{"formula": "Ni6In2N", "sg": "Fm-3m", "xc": "PET-OMAD-S (machine-learned potential)", "remark": "without LO-TO splitting", "highest zone-center phonon [cm⁻¹]": 573}
{"formula": "lanthanum trialuminide", "sg": "Pmmn", "xc": "r2SCAN", "electron-phonon coupling constant λ": 0.366, "electrons' mean free path at 300 K [nm]": 8.881}
{"formula": "Y2NBi", "sg": "P4/nmm", "xc": "PBEsol", "volume [Å³ per atom]": 22.7}
{"formula": "Ge3Si", "sg": "Pmma", "case": "-1.5% biaxial strain in the (010) plane", "xc": "r2SCAN0", "theoretical smallest direct gap [eV]": 1.695}
{"formula": "BiSBr", "sg": "P21/m", "case": "+0.8% biaxial strain in the (100) plane", "xc": "rVV10", "lowest optical phonon at the zone centre (negative if imaginary) [cm⁻¹]": 37.80}
{"formula": "CoPtF6", "sg": "R-3", "case": "-0.8% biaxial strain in the (10-10) plane", "xc": "HSE06", "magnetic moment [μB per atom]": 0.38}
{"formula": "Cs2Ni4Se3S", "sg": "Amm2", "xc": "r2SCAN", "lowest optical phonon at the zone centre (negative if imaginary) [cm⁻¹]": 22.00}
{"formula": "AgInCl4", "sg": "I-4", "xc": "PET-MAD-S 1.6+D3(BJ) (machine-learned potential)", "remark": "without LO-TO splitting", "highest zone-center phonon [cm⁻¹]": 318}
{"formula": "Zn3SSe2", "sg": "I-4m2", "xc": "PBEsol", "volume [Å³ per atom]": 21.3}
{"formula": "B4N2PAs", "sg": "Pmm2", "xc": "r2SCAN", "theoretical band gap [eV]": 0.24}
{"formula": "Pb4CdTeSe4", "sg": "I4/m", "xc": "TM", "remark": "doubtful: it includes the strain energy of another functional's geometry", "formation energy [eV per atom]": -0.49}
{"formula": "CsO4Br", "sg": "F-43m", "case": "on the lattice of CsO4Cl", "xc": "PBEsol", "remark": "doubtful: two programs disagree under PBEsol; without LO-TO splitting", "highest zone-center phonon [cm⁻¹]": 856}